At the LDA level, the tetragonal MnFeNi2(100) surface (I-4m2, No. 119) (film thickness 3.6 Å) shows a net spin moment of 2.16 μ_B/atom.